compound, space group, functional, result
Hf6NO, P-3, LAK, density of states N(E) averaged over approximately EF ± 0.4 eV 0.424 states/eV per atom
Sr4Sb2O, I4mm, DFT (PBEsol), directional harmonic mean hole mass ⟨1/mh*⟩⁻¹ 0.263 mₑ; VRH shear modulus G 27.06 GPa; Young's modulus E in the Hill approximation 66.90 GPa; elastic stiffness coefficient c11 92.92 GPa; elastic stiffness coefficient c12 21.63 GPa